Relaxed structures from a DFT study of these cases:
- an As dangling bond (backed by one As, one Ga and one In) with added Cl near the interface of Al2O3 on As-terminated In0.5Ga0.5As(001)
- an As dangling bond (backed by one As, one Ga and one In) near the interface of Al2O3 on As-terminated In0.5Ga0.5As(001)

They can include metastable forms and reference structures, such as a clean host or a free molecule. Learned potentials proposed many of the starting structures, and made any amorphous part.

A periodic cell (Al58As56ClGa24H3In24O81, charge -1, net moment 1 μB), relaxed in r2SCAN:
247
Lattice="11.849 0 0 0 11.7451 0 -0.5169 -0.4714 31.2563" pbc="T T T"
As 7.889 2.078 0.239
As 4.125 4.639 0.192
As 7.881 7.531 0.184
As 1.194 1.017 0.279
As 10.583 4.789 0.327
As 0.675 6.345 0.274
H 5.191 5.709 0.401
As 3.433 9.398 0.645
In 0.141 8.59 1.529
In 11.73 2.794 1.598
In 5.68 8.614 1.618
Ga 2.717 11.539 1.647
Ga 8.355 11.633 1.629
In 5.734 2.954 1.685
Ga 2.536 5.609 1.819
Ga 9.022 5.959 1.836
As 9.995 1.296 3.008
As 4.143 1.341 3.071
As 7.397 4.436 3.11
As 4.065 7.099 3.179
As 7.182 10.108 3.224
As 1.373 10.151 3.244
As 1.343 4.129 3.335
As 10.205 7.497 3.276
Ga 8.679 2.803 4.519
Ga 2.753 8.636 4.642
In 11.532 11.605 4.601
Ga 2.813 2.735 4.68
In 5.691 5.705 4.675
In 11.645 5.787 4.67
Ga 8.659 8.752 4.704
In 5.654 11.648 4.671
As 1.378 1.271 6.09
As 7.328 1.36 6.079
As 10.013 4.27 6.069
As 7.29 7.224 6.116
As 4.088 10.135 6.13
As 4.146 4.204 6.169
As 1.415 7.198 6.162
As 10.019 10.175 6.185
In 11.653 2.809 7.526
Ga 8.665 -0.089 7.591
In 5.749 2.761 7.633
Ga 2.767 5.706 7.585
Ga 8.649 5.735 7.561
In 5.713 8.696 7.606
In 11.639 8.665 7.612
Ga 2.722 11.574 7.602
As 10.058 1.354 9.037
As 1.385 4.261 9.048
As 4.119 7.178 9.048
As 4.117 1.289 9.079
As 7.313 4.286 9.083
As 10.012 7.191 9.064
As 1.383 10.126 9.103
As 7.317 10.178 9.071
In 11.631 -0.119 10.533
Ga 2.757 2.795 10.508
Ga 8.707 2.815 10.502
In 11.6 5.696 10.523
Ga 2.753 8.614 10.527
Ga 8.668 8.696 10.537
In 5.731 -0.142 10.587
In 5.682 5.731 10.56
As 1.37 1.38 11.987
As 7.35 1.398 12.004
As 4.105 4.228 12.042
As 10.057 4.2 12.039
As 1.347 7.155 11.988
As 7.285 7.217 12.001
As 4.16 10.044 11.985
As 10.056 10.16 12.023
Ga 2.775 -0.162 13.299
Ga 8.639 5.7 13.397
Ga 8.739 -0.031 13.467
In 5.777 2.83 13.546
Ga 2.654 5.656 13.469
In -0.207 8.646 13.487
In -0.185 2.786 13.597
In 5.731 8.633 13.588
As 4.125 1.236 14.791
As 1.406 10.239 14.806
As 3.989 7.099 14.922
As 9.954 7.129 14.864
As 7.396 10.264 14.886
As 10.108 1.329 15.137
As 1.372 4.237 15.141
As 7.305 4.405 15.055
Ga 2.835 8.848 16.257
Ga 8.764 8.767 16.305
In 5.612 -0.214 16.377
Ga 2.768 2.509 16.417
Ga 8.683 2.912 16.471
In 11.506 5.774 16.484
In -0.109 -0.245 16.61
In 5.502 5.711 16.571
As 0.738 7.966 17.495
As 6.567 7.962 17.513
H 8.419 0.308 17.744
As 2.097 0.568 17.789
As 7.313 1.347 17.786
As 4.54 3.516 17.761
As 10.62 9.451 17.919
As 4.643 9.583 17.857
As 9.98 4.5 18.259
H 1.062 7.676 18.948
Al 2.998 3.961 19.456
O 9.622 -0.247 19.765
O 1.397 4.675 19.774
O 6.866 5.901 19.835
Al -0.175 3.76 19.898
Al 6.907 7.848 19.912
O -0.003 1.973 19.991
Al 8.622 5.706 19.979
Al 1.565 1.059 20.089
Al 7.484 1.741 20.218
O 6.944 9.623 20.191
O 4.544 0.348 20.319
O 8.768 7.484 20.398
Al 10.415 1.044 20.535
O 9.151 2.334 20.543
Al 8.348 10.664 20.538
O 2.747 2.488 20.625
O 3.813 5.169 20.574
O 6.109 2.786 20.716
Al 5.654 10.835 20.673
Al 4.5 1.964 20.764
Al 5.465 5.753 20.893
O 7.153 0.166 20.985
Al 2.116 5.844 21.07
O 5.44 7.523 21.094
O 1.13 -0.121 21.287
O 2.615 7.524 21.425
O 11.147 3.889 21.622
O 8.732 4.951 21.604
O 0.377 6.387 21.65
Al 9.845 8.237 21.661
O -0.313 8.898 21.851
O 9.122 9.856 21.906
Al 9.35 3.327 22.043
Al 4.126 8.329 22.021
O 4.764 10.034 22.049
O 10.502 0.728 22.309
O 6.24 5.123 22.411
Al 1.062 7.858 22.425
Al 0.641 10.411 22.392
O 4.407 2.659 22.488
Al 6.188 3.314 22.469
O 1.993 4.766 22.526
O 7.812 2.54 22.664
Al 0.193 4.989 22.696
Al 2.716 3.202 22.781
Al 7.925 5.891 22.925
O 9.28 7.156 22.982
O 1.935 9.403 23.038
O 1.236 2.414 23.314
Al 9.724 10.796 23.281
Al 11.409 1.825 23.373
Al 4.828 10.97 23.618
O 5.91 0.753 23.713
O 10.117 3.006 23.702
O 4.083 7.716 23.714
O 11.408 10.704 23.857
Al 7.496 1.456 24.034
O 8.491 -0.005 24.084
O 3.559 0.497 24.118
O 1.163 7.343 24.147
O 7.091 7.048 24.243
O 6.112 3.152 24.305
Al 4.654 1.929 24.432
O 8.312 4.852 24.388
O -0.401 5.176 24.384
O 6.17 10.048 24.448
O 3.23 3.281 24.611
Al 8.835 7.69 24.63
Al 2.569 8.583 24.58
O 9.066 9.416 24.561
Al 5.38 7.182 24.774
Al 9.954 4.293 24.943
O 3.784 9.949 24.865
O -0.016 1.356 25.029
Al 6.653 4.641 25.083
Al 7.753 10.427 25.089
Al 1.53 2.353 25.22
O 5.077 5.48 25.223
Al 0.728 6.173 25.436
Al -0.132 -0.326 25.458
Al 3.038 -0.316 25.676
O 7.911 1.649 25.833
Al 3.562 4.627 25.783
O 2.422 5.901 25.948
O 9.707 6.954 25.906
O 1.383 10.712 25.942
Al 5.349 9.83 26.053
O 4.979 1.922 26.241
O 2.487 1.282 26.274
O 1.006 3.634 26.256
O 5.293 8.066 26.304
O 2.213 8.406 26.326
O 9.851 3.436 26.476
O 10.357 0.028 26.568
Al 9.546 1.643 26.648
O 6.792 4.107 26.722
O 7.134 10.124 26.707
Al 6.571 2.341 26.767
O 4.423 11.104 26.889
O 0.291 6.664 27.155
O 11.186 9.278 27.293
O 3.594 3.846 27.398
Al 10.31 7.717 27.379
Al 1.163 9.543 27.378
Al 3.543 2.038 27.501
Al 2.217 6.984 27.502
Al 1.131 3.602 27.987
Al 5.237 7.607 28.037
O 8.646 8.36 28.144
Al 10.691 10.813 28.141
O 3.883 6.508 28.246
Al 6.753 4.842 28.319
O 6.654 6.597 28.32
O 9.401 1.918 28.414
O 6.932 2.115 28.44
Al 9.71 3.693 28.356
Al 7.756 9.917 28.441
O 0.561 11.145 28.397
O 1.922 2.119 28.598
O -0.461 4.105 28.629
Al 4.804 11.279 28.638
O 1.787 5.214 28.664
O 1.876 8.452 28.674
O 9.066 11.123 28.747
O 8.439 4.864 28.758
O 10.266 6.663 28.835
O 4.779 9.147 28.782
O 4.494 1.378 28.876
Al 3.646 4.856 28.948
O 6.577 11.272 28.934
Al -0.01 5.825 28.98
Al 8.441 6.788 29.083
Al 7.986 0.811 29.182
O 5.423 4.141 29.22
O 3.07 11.054 29.228
Al 1.65 0.472 29.363
Al 3.145 9.292 29.601
Al 5.685 2.397 29.713
Cl 10.882 9.322 30.638
As 7.829 9.404 31.082

A periodic cell (Al58As56ClGa24H3In24O81, charge +2), relaxed in r2SCAN:
247
Lattice="11.849 0 0 0 11.7451 0 -0.5169 -0.4714 31.2563" pbc="T T T"
As 7.902 2.141 0.22
As 4.103 4.696 0.196
As 8.169 7.74 0.232
As 1.611 1.343 0.364
As 10.61 4.823 0.375
H 5.182 5.76 0.39
As 0.613 6.507 0.439
As 3.565 9.447 0.681
As 9.559 9.738 0.802
In 5.897 8.73 1.497
In 11.7 2.807 1.649
Ga 8.445 0.151 1.701
In 5.695 2.998 1.675
Ga 2.781 11.514 1.737
Ga 2.556 5.698 1.846
Ga 9.006 5.924 1.867
In 11.667 8.523 2.009
As 4.221 1.325 3.114
As 10.059 1.368 3.147
As 7.377 4.438 3.12
As 4.125 7.227 3.096
As 7.372 10.143 3.176
As 1.432 4.113 3.322
As 1.381 10.156 3.296
As 10.12 7.191 3.596
Ga 8.696 2.875 4.602
Ga 2.869 2.728 4.707
In 5.715 5.784 4.661
Ga 2.832 8.669 4.664
In 5.771 11.644 4.678
In 11.604 11.632 4.705
In 11.765 5.611 4.85
Ga 8.702 8.73 4.823
As 1.438 1.31 6.148
As 7.376 1.379 6.114
As 4.17 10.154 6.134
As 10.035 4.227 6.205
As 4.177 4.258 6.154
As 1.484 7.219 6.173
As 7.28 7.239 6.183
As 10.064 10.191 6.235
Ga 8.702 -0.076 7.646
In 5.782 2.801 7.639
In 11.694 2.777 7.645
Ga 2.812 5.734 7.623
Ga 8.679 5.76 7.629
In 11.69 8.668 7.646
Ga 2.794 11.593 7.625
In 5.727 8.713 7.683
As 4.159 1.325 9.088
As 10.082 1.336 9.107
As 1.426 4.296 9.077
As 7.336 4.302 9.11
As 4.147 7.187 9.096
As 10.053 7.216 9.091
As 1.44 10.138 9.106
As 7.349 10.195 9.105
Ga 2.798 2.822 10.532
Ga 8.73 2.83 10.539
In -0.166 -0.135 10.575
In 5.771 -0.106 10.616
In 5.713 5.742 10.606
In 11.63 5.72 10.564
Ga 2.777 8.63 10.562
Ga 8.709 8.719 10.574
As 1.404 1.401 11.989
As 7.378 1.421 12.029
As 1.373 7.182 12.013
As 7.326 7.234 12.014
As 4.19 10.064 11.991
As 4.136 4.239 12.062
As 10.085 4.218 12.052
As 10.091 10.17 12.052
Ga 2.807 -0.139 13.302
Ga 8.666 5.715 13.419
Ga 8.773 -0.008 13.489
Ga 2.679 5.67 13.479
In -0.183 8.664 13.532
In -0.161 2.796 13.606
In 5.806 2.851 13.576
In 5.767 8.649 13.604
As 4.149 1.252 14.788
As 1.45 10.264 14.815
As 4.017 7.109 14.915
As 9.98 7.141 14.879
As 7.423 10.284 14.889
As 10.132 1.347 15.144
As 1.392 4.259 15.136
As 7.33 4.423 15.063
Ga 8.777 8.78 16.313
Ga 2.867 8.854 16.258
In 5.628 -0.196 16.382
Ga 2.778 2.529 16.392
Ga 8.705 2.935 16.484
In 11.53 5.781 16.5
In -0.094 -0.224 16.622
In 5.515 5.719 16.58
As 0.772 7.975 17.486
As 6.59 7.966 17.502
H 8.426 0.319 17.733
As 4.551 3.508 17.741
As 2.133 0.585 17.771
As 7.324 1.362 17.768
As 4.671 9.59 17.847
As 10.652 9.464 17.912
As 9.986 4.493 18.234
H 1.108 7.712 18.939
Al 3.001 3.944 19.44
O 9.599 -0.273 19.73
O 1.396 4.651 19.739
O 6.865 5.889 19.81
Al -0.168 3.721 19.855
Al 6.909 7.836 19.906
O -0.005 1.933 19.956
Al 8.62 5.701 19.962
Al 1.571 1.031 20.088
Al 7.457 1.737 20.207
O 6.928 9.609 20.177
O 4.514 0.339 20.293
O 8.767 7.476 20.387
Al 10.398 1.02 20.493
O 9.136 2.313 20.505
Al 8.324 10.655 20.522
O 2.74 2.481 20.642
O 3.81 5.153 20.555
Al 5.622 10.814 20.628
O 6.079 2.788 20.695
Al 4.49 1.944 20.768
Al 5.464 5.739 20.871
O 7.12 0.157 20.954
Al 2.113 5.834 21.038
O 5.442 7.507 21.076
O 1.151 -0.146 21.289
O 2.617 7.508 21.416
O 11.131 3.858 21.569
O 8.732 4.944 21.584
O 0.369 6.384 21.592
Al 9.84 8.232 21.654
O -0.319 8.886 21.866
O 9.115 9.852 21.884
Al 9.333 3.308 21.995
Al 4.13 8.305 22.006
O 4.719 10.025 22.006
O 10.499 0.698 22.268
O 6.235 5.121 22.396
Al 1.062 7.832 22.414
Al 0.643 10.393 22.394
O 4.405 2.637 22.497
Al 6.172 3.322 22.451
O 1.962 4.738 22.486
O 7.784 2.532 22.617
Al 0.162 4.98 22.615
Al 2.694 3.177 22.733
Al 7.926 5.886 22.907
O 9.284 7.149 22.978
O 1.909 9.371 23.063
Al 9.731 10.818 23.233
Al 11.395 1.795 23.346
O 1.224 2.385 23.306
O 10.087 2.963 23.65
Al 4.786 10.958 23.57
O 5.892 0.727 23.742
O 4.098 7.706 23.713
O 11.406 10.733 23.853
O 8.471 0.009 24.012
Al 7.477 1.467 24.003
O 3.529 0.498 24.096
O 1.227 7.24 24.111
O 7.093 7.042 24.221
O 6.12 3.138 24.305
O 11.424 5.139 24.304
Al 4.631 1.925 24.408
O 8.316 4.835 24.365
O 6.121 9.979 24.358
O 9.041 9.429 24.534
O 3.216 3.294 24.595
Al 8.805 7.706 24.61
Al 2.574 8.531 24.567
Al 5.399 7.185 24.771
O 3.751 9.954 24.846
Al 9.949 4.25 24.876
O -0.07 1.399 25.047
Al 7.695 10.441 24.96
Al 6.683 4.625 25.086
Al 1.5 2.395 25.19
O 5.125 5.476 25.245
Al 0.834 5.975 25.338
Al -0.159 -0.299 25.454
Al 3 -0.305 25.649
O 7.908 1.648 25.805
Al 3.622 4.61 25.773
O 2.516 5.908 25.94
O 9.569 6.965 25.951
Al 5.294 9.844 25.98
O 1.349 10.75 25.974
O 2.445 1.31 26.245
O 4.938 1.951 26.237
O 0.986 3.75 26.188
O 5.323 8.083 26.31
O 2.227 8.434 26.33
O 9.868 3.426 26.433
O 10.331 0.001 26.571
Al 9.536 1.623 26.622
O 7.059 10.284 26.593
Al 6.556 2.324 26.726
O 6.816 4.087 26.737
O 0.318 6.639 26.94
O 4.375 11.1 26.879
Al 10.623 7.537 27.193
O 11.171 9.229 27.252
O 3.528 3.851 27.417
Al 1.142 9.549 27.352
Al 3.503 2.039 27.478
Al 2.182 6.979 27.455
Al 1.096 3.665 27.94
Al 5.227 7.609 28.038
Al 10.599 10.733 28.127
Al 9.688 3.717 28.264
Al 6.756 4.824 28.336
O 3.85 6.524 28.255
Al 7.627 10.055 28.261
O 6.857 2.039 28.409
O 9.349 1.958 28.387
O 6.6 6.561 28.417
O 8.322 8.501 28.396
O 0.465 11.122 28.435
O 1.827 2.133 28.549
O 11.35 4.124 28.649
Al 4.725 11.226 28.634
O 1.711 5.267 28.693
O 1.781 8.417 28.675
O 8.963 11.167 28.683
O 8.462 4.907 28.751
O 10.312 6.759 28.777
O 4.707 9.131 28.795
O 4.401 1.344 28.882
Al 3.619 4.879 28.941
Al 8.435 6.87 29.019
O 6.488 11.203 29.035
Al 7.969 0.842 29.176
O 5.405 4.106 29.216
Al -0.069 5.776 29.229
O 2.978 11.008 29.207
Al 1.593 0.467 29.281
Al 3.07 9.243 29.572
Al 5.62 2.357 29.663
Cl 10.724 9.562 30.423

A periodic cell (Al58As56ClGa24H3In24O81, charge +1, net moment 1 μB), relaxed in HSE06:
247
Lattice="11.849 0 0 0 11.7451 0 -0.5169 -0.4714 31.2563" pbc="T T T"
As 7.927 2.16 0.208
As 4.13 4.719 0.183
As 8.145 7.751 0.238
As 1.458 1.207 0.356
As 10.625 4.828 0.368
H 5.23 5.751 0.384
As 0.618 6.508 0.463
As 3.467 9.303 0.613
As 9.548 9.728 0.814
In 5.803 8.695 1.526
Ga 8.436 0.146 1.688
In 11.681 2.862 1.719
In 5.699 2.978 1.672
Ga 2.799 11.392 1.697
Ga 8.992 5.919 1.849
Ga 2.602 5.733 1.859
In 11.658 8.513 2.026
As 4.189 1.288 3.051
As 10.071 1.34 3.137
As 7.378 4.41 3.114
As 7.346 10.128 3.132
As 4.198 7.175 3.158
As 1.466 4.13 3.319
As 1.392 10.121 3.3
As 10.112 7.168 3.588
Ga 8.698 2.848 4.599
In 5.76 11.632 4.649
Ga 2.876 2.696 4.701
In 5.72 5.719 4.7
Ga 2.847 8.63 4.67
In 11.615 11.599 4.707
Ga 8.684 8.714 4.807
In -0.08 5.602 4.851
As 1.435 1.286 6.142
As 7.363 1.356 6.097
As 4.177 10.142 6.124
As 4.193 4.192 6.169
As 10.047 4.202 6.194
As 1.485 7.196 6.179
As 7.283 7.215 6.181
As 10.064 10.162 6.22
Ga 8.697 -0.101 7.634
In 11.694 2.753 7.643
Ga 2.815 5.693 7.619
Ga 8.688 5.741 7.625
In 11.692 8.644 7.65
Ga 2.799 11.572 7.629
In 5.782 2.759 7.663
In 5.729 8.692 7.675
As 4.168 1.29 9.108
As 10.085 1.309 9.1
As 1.422 4.263 9.08
As 7.34 4.278 9.109
As 4.152 7.162 9.086
As 10.062 7.191 9.098
As 1.436 10.119 9.107
As 7.345 10.174 9.1
Ga 2.796 2.795 10.545
Ga 8.735 2.807 10.542
In -0.168 -0.155 10.577
In 5.77 -0.144 10.628
In 5.718 5.722 10.6
In 11.639 5.693 10.568
Ga 2.784 8.605 10.564
Ga 8.707 8.698 10.575
As 1.398 1.376 12.002
As 7.374 1.397 12.035
As 1.372 7.161 12.019
As 7.313 7.219 12.018
As 4.198 10.037 12.005
As 4.14 4.228 12.069
As 10.09 4.198 12.06
As 10.095 10.149 12.057
Ga 2.807 -0.165 13.316
Ga 8.665 5.701 13.418
Ga 8.773 -0.03 13.497
Ga 2.684 5.661 13.499
In -0.177 8.643 13.53
In -0.157 2.779 13.617
In 5.803 2.83 13.577
In 5.762 8.628 13.617
As 4.145 1.241 14.805
As 1.436 10.245 14.826
As 4.02 7.107 14.948
As 9.979 7.131 14.882
As 7.415 10.264 14.9
As 7.319 4.413 15.066
As 10.138 1.332 15.155
As 1.389 4.243 15.15
Ga 8.791 8.775 16.32
Ga 2.855 8.854 16.285
In 5.632 -0.205 16.379
Ga 2.78 2.517 16.425
Ga 8.708 2.928 16.477
In 11.53 5.78 16.493
In -0.075 -0.237 16.621
In 5.52 5.708 16.594
As 0.75 7.974 17.494
As 6.58 7.969 17.508
H 8.435 0.319 17.735
As 2.137 0.564 17.797
As 7.326 1.355 17.764
As 4.569 3.494 17.77
As 10.652 9.465 17.919
As 4.683 9.596 17.863
As 9.99 4.497 18.238
H 1.077 7.685 18.945
Al 3.005 3.949 19.448
O 9.593 -0.255 19.742
O 1.404 4.655 19.749
O 6.874 5.9 19.824
Al -0.166 3.73 19.859
Al 6.911 7.843 19.906
O -0.007 1.943 19.968
Al 8.63 5.712 19.964
Al 1.566 1.037 20.096
Al 7.465 1.735 20.192
O 6.932 9.613 20.189
O 4.512 0.355 20.309
O 8.77 7.484 20.394
Al 10.398 1.031 20.502
O 9.135 2.32 20.518
Al 8.32 10.668 20.523
O 3.817 5.164 20.562
Al 5.615 10.82 20.609
O 2.742 2.497 20.679
O 6.101 2.793 20.703
Al 4.505 1.965 20.754
O 7.112 0.163 20.946
Al 5.472 5.747 20.875
Al 2.124 5.839 21.043
O 5.447 7.512 21.085
O 1.126 -0.132 21.299
O 2.624 7.519 21.409
O 11.141 3.865 21.576
O 8.745 4.952 21.587
O 0.385 6.385 21.595
Al 9.826 8.248 21.659
O -0.328 8.885 21.865
O 9.116 9.871 21.887
Al 9.339 3.317 22.001
Al 4.134 8.319 21.998
O 4.719 10.038 22.003
O 10.497 0.71 22.278
O 6.247 5.125 22.4
Al 1.067 7.844 22.394
Al 0.622 10.398 22.39
O 4.424 2.651 22.496
Al 6.186 3.324 22.454
O 1.979 4.748 22.489
O 7.797 2.544 22.638
Al 0.183 4.98 22.617
Al 2.704 3.176 22.697
Al 7.934 5.884 22.904
O 9.255 7.169 22.981
O 1.903 9.387 23.042
Al 9.721 10.835 23.238
Al 11.411 1.812 23.331
O 1.233 2.408 23.293
Al 4.784 10.978 23.565
O 10.106 2.976 23.651
O 4.094 7.728 23.706
O 5.895 0.744 23.76
O 11.392 10.729 23.856
O 8.464 0.019 24.026
Al 7.477 1.483 24.016
O 3.535 0.519 24.098
O 1.234 7.266 24.088
O 6.129 3.158 24.312
O 11.436 5.156 24.304
O 7.079 7.011 24.252
Al 4.634 1.947 24.408
O 8.334 4.844 24.363
O 6.109 9.992 24.355
Al 2.57 8.555 24.545
O 9.014 9.433 24.528
O 3.216 3.298 24.587
Al 8.786 7.711 24.618
Al 5.378 7.188 24.772
O 3.743 9.974 24.837
Al 9.963 4.256 24.874
O -0.036 1.399 25.017
Al 7.679 10.449 24.955
Al 6.681 4.669 25.065
Al 1.519 2.402 25.177
O 5.099 5.481 25.236
Al 0.829 6.033 25.317
Al -0.154 -0.282 25.444
Al 3.006 -0.285 25.646
O 7.907 1.67 25.811
Al 3.598 4.615 25.767
O 2.497 5.916 25.933
O 9.564 6.996 25.958
Al 5.285 9.852 25.974
O 1.35 10.769 25.971
O 4.937 1.991 26.238
O 0.995 3.731 26.191
O 2.453 1.322 26.254
O 5.308 8.093 26.302
O 2.214 8.446 26.299
O 9.872 3.439 26.434
O 10.345 0.04 26.563
Al 9.527 1.646 26.632
O 7.05 10.277 26.586
Al 6.555 2.373 26.712
O 6.821 4.133 26.72
O 0.313 6.679 26.911
O 4.384 11.124 26.861
Al 10.62 7.556 27.2
O 11.164 9.253 27.245
Al 1.136 9.558 27.329
O 3.508 3.873 27.421
Al 2.169 7 27.443
Al 3.508 2.062 27.478
Al 1.107 3.686 27.934
Al 5.217 7.631 28.033
Al 10.597 10.757 28.11
O 3.839 6.548 28.245
Al 9.689 3.739 28.268
Al 6.758 4.859 28.323
Al 7.627 10.069 28.251
O 9.347 1.982 28.389
O 6.86 2.071 28.392
O 6.594 6.593 28.417
O 8.331 8.522 28.406
O 0.456 11.142 28.431
O 1.834 2.153 28.566
O 11.355 4.135 28.644
O 1.79 8.454 28.641
Al 4.733 11.251 28.613
O 8.462 4.934 28.743
O 1.698 5.294 28.692
O 8.959 11.192 28.651
O 10.323 6.772 28.782
O 4.712 9.168 28.767
O 4.412 1.368 28.876
Al 3.615 4.906 28.937
Al 8.436 6.895 29.038
O 6.494 11.228 29.016
Al 7.957 0.86 29.162
O 5.409 4.133 29.195
O 2.985 11.045 29.185
Al 1.596 0.482 29.251
Al -0.077 5.774 29.267
Al 3.075 9.278 29.557
Al 5.629 2.389 29.652
Cl 10.689 9.587 30.429

A periodic cell (Al58As56ClGa24H3In24O81, charge -1, net moment 1 μB), relaxed in HSE06:
247
Lattice="11.849 0 0 0 11.7451 0 -0.5169 -0.4714 31.2563" pbc="T T T"
As 7.89 2.005 0.248
As 4.138 4.683 0.2
As 9.525 9.715 0.17
As 10.642 4.8 0.3
As 0.614 6.523 0.278
As 8.078 7.698 0.277
As 1.831 1.436 0.442
H 5.239 5.718 0.408
As 3.473 9.27 0.668
In 5.716 2.892 1.637
In 5.806 8.63 1.566
In 11.481 8.647 1.621
In 11.73 2.858 1.68
Ga 2.793 11.363 1.74
Ga 8.609 11.511 1.651
Ga 2.536 5.76 1.768
Ga 8.997 5.882 1.806
As 10.064 1.299 3.048
As 4.172 1.294 3.096
As 7.372 4.373 3.082
As 4.151 7.137 3.152
As 1.279 10.046 3.189
As 7.245 10.123 3.207
As 1.431 4.19 3.314
As 10.144 7.282 3.424
Ga 8.697 2.805 4.524
Ga 2.768 8.62 4.596
In 11.595 11.586 4.626
Ga 2.839 2.728 4.672
In 5.71 5.689 4.658
Ga 8.65 8.706 4.716
In 5.714 11.624 4.676
In 11.703 5.696 4.759
As 1.401 1.278 6.103
As 7.358 1.351 6.088
As 10.025 4.225 6.121
As 7.275 7.201 6.141
As 4.097 10.129 6.105
As 4.173 4.195 6.165
As 1.447 7.2 6.166
As 10.038 10.153 6.171
Ga 8.689 -0.113 7.594
In 5.771 2.755 7.632
In 11.662 2.77 7.566
Ga 2.79 5.698 7.588
Ga 8.662 5.73 7.579
In 5.698 8.683 7.605
In 11.657 8.66 7.608
Ga 2.752 11.573 7.6
As 4.143 1.289 9.085
As 10.069 1.323 9.066
As 1.394 4.255 9.052
As 7.32 4.278 9.096
As 4.13 7.17 9.066
As 10.036 7.189 9.071
As 1.397 10.123 9.1
As 7.316 10.162 9.065
Ga 2.773 2.795 10.514
Ga 8.716 2.805 10.515
In 11.618 5.694 10.53
Ga 2.76 8.612 10.536
Ga 8.679 8.693 10.539
In 5.749 -0.148 10.588
In 11.651 -0.138 10.551
In 5.695 5.726 10.571
As 1.378 1.381 11.993
As 7.351 1.393 12.017
As 10.071 4.201 12.045
As 1.35 7.157 12.002
As 7.291 7.219 12.007
As 4.175 10.046 11.991
As 10.067 10.153 12.037
As 4.117 4.231 12.055
Ga 2.788 -0.158 13.304
Ga 8.648 5.702 13.401
Ga 8.75 -0.03 13.479
Ga 2.663 5.662 13.485
In -0.2 8.646 13.503
In -0.176 2.788 13.601
In 5.783 2.831 13.555
In 5.74 8.636 13.594
As 4.128 1.247 14.805
As 1.413 10.245 14.814
As 4 7.113 14.937
As 9.962 7.132 14.875
As 7.394 10.266 14.895
As 10.119 1.337 15.145
As 7.303 4.413 15.059
As 1.369 4.245 15.152
Ga 8.769 8.773 16.311
Ga 2.838 8.862 16.274
In 5.618 -0.2 16.376
Ga 2.762 2.519 16.429
Ga 8.693 2.93 16.476
In 11.509 5.785 16.497
In -0.093 -0.232 16.609
In 5.506 5.719 16.579
As 0.728 7.984 17.495
As 6.563 7.974 17.519
H 8.42 0.325 17.736
As 2.109 0.566 17.803
As 7.314 1.363 17.777
As 4.545 3.521 17.77
As 10.628 9.472 17.91
As 4.663 9.601 17.861
As 9.985 4.511 18.271
H 1.048 7.697 18.948
Al 2.999 3.978 19.464
O 9.592 -0.221 19.749
O 1.399 4.686 19.785
O 6.868 5.916 19.85
Al -0.17 3.765 19.912
Al 6.901 7.856 19.921
O -0.003 1.977 19.993
Al 8.622 5.723 19.998
Al 1.567 1.062 20.109
Al 7.48 1.751 20.21
O 6.931 9.63 20.195
O 4.527 0.372 20.304
O 8.764 7.498 20.406
Al 10.402 1.056 20.519
O 9.145 2.351 20.538
Al 8.327 10.683 20.527
O 2.753 2.512 20.643
O 3.815 5.188 20.575
Al 5.62 10.838 20.63
Al 4.507 1.984 20.749
O 6.112 2.804 20.708
Al 5.466 5.766 20.903
O 7.121 0.176 20.956
Al 2.113 5.861 21.076
O 5.43 7.531 21.101
O 1.127 -0.111 21.314
O 2.596 7.541 21.421
O 11.156 3.887 21.636
O 8.739 4.963 21.622
O 0.376 6.377 21.669
Al 9.828 8.257 21.669
O -0.327 8.896 21.857
O 9.124 9.886 21.884
Al 9.35 3.334 22.042
Al 4.106 8.333 22.019
O 4.702 10.05 22
O 10.507 0.737 22.288
O 6.243 5.132 22.418
Al 1.044 7.856 22.436
Al 0.619 10.411 22.403
O 4.427 2.666 22.486
Al 6.192 3.329 22.462
O 2.029 4.808 22.539
O 7.807 2.553 22.652
Al 0.221 4.976 22.72
Al 2.742 3.236 22.754
Al 7.93 5.894 22.949
O 9.269 7.174 22.989
O 1.903 9.397 23.05
Al 11.443 1.849 23.313
O 1.238 2.51 23.268
Al 9.715 10.836 23.258
Al 4.771 10.975 23.571
O 5.897 0.738 23.738
O 10.12 2.99 23.693
O 4.067 7.714 23.713
O 11.378 10.708 23.865
O 8.449 0.023 24.022
Al 7.473 1.494 24.035
O 3.535 0.502 24.107
O 7.09 7.05 24.242
O 1.144 7.34 24.16
O 6.135 3.136 24.308
O 6.087 9.984 24.336
Al 4.647 1.92 24.43
O 8.325 4.859 24.418
O 11.441 5.175 24.405
O 9.008 9.459 24.509
O 3.245 3.283 24.602
Al 8.815 7.735 24.621
Al 2.531 8.575 24.593
Al 5.373 7.168 24.756
O 3.739 9.952 24.843
O 0.08 1.342 24.921
Al 9.965 4.251 24.94
Al 7.652 10.447 24.934
Al 6.667 4.62 25.111
Al 1.558 2.369 25.191
O 5.094 5.465 25.226
Al -0.109 -0.288 25.448
Al 0.724 6.175 25.461
Al 3.01 -0.318 25.673
O 7.923 1.654 25.824
Al 3.563 4.628 25.786
O 2.428 5.905 25.941
O 9.681 7.114 25.947
O 1.366 10.692 25.932
Al 5.277 9.809 25.974
O 4.98 1.906 26.23
O 1.024 3.629 26.25
O 2.49 1.284 26.267
O 5.287 8.052 26.288
O 2.188 8.407 26.344
O 9.849 3.445 26.491
O 10.518 0.192 26.634
O 7.034 10.181 26.553
Al 9.519 1.67 26.708
Al 6.571 2.308 26.764
O 6.798 4.077 26.751
O 4.384 11.06 26.886
O 0.316 6.654 27.182
O 3.614 3.84 27.39
Al 10.179 7.868 27.441
Al 1.14 9.554 27.413
Al 3.555 2.037 27.485
Al 2.209 6.977 27.511
O 11.138 9.368 27.465
Al 1.126 3.622 27.983
Al 5.215 7.58 28.021
O 3.873 6.48 28.236
O 8.495 8.404 28.184
Al 7.693 9.985 28.189
Al 6.748 4.825 28.346
Al 10.743 11.014 28.269
O 6.905 1.962 28.412
Al 9.706 3.725 28.392
O 6.612 6.573 28.385
O 0.705 11.141 28.402
O 8.944 11.171 28.404
O 9.37 1.977 28.457
O 1.936 2.136 28.591
O -0.469 4.162 28.61
Al 4.801 11.198 28.637
O 1.792 5.197 28.682
O 1.861 8.438 28.696
O 8.433 4.893 28.786
O 10.226 6.771 28.85
O 4.752 9.092 28.779
O 4.476 1.324 28.858
Al -0.035 5.889 28.945
Al 3.637 4.832 28.952
O 6.549 11.091 29.015
Al 8.388 6.819 29.149
Al 8.018 0.763 29.209
O 5.441 4.062 29.224
Al 1.771 0.474 29.339
O 3.13 11.008 29.314
Al 3.149 9.24 29.628
Al 5.697 2.314 29.694
Cl 10.646 -0.074 30.494
